Calculated properties

compound, case, method, remark, ¹⁷O C_Q [MHz]
non-crystalline InGaZnO4, "O atom (bonded to 2 In, 1 Ga and 1 Zn; to 1 In, 1 Ga and 1 Zn without the defect; 2.54 Å from the defect) at interstitial H (charge -1; as H on metal; nearest metals Zn at 1.6 Å, Zn at 1.7 Å, In at 3.2 Å, In at 3.2 Å and Ga at 3.3 Å)", HSE06 on r2SCAN geometries, such values missed their lab check; a learned potential made the glass; usually not the lowest form at this charge, -2.36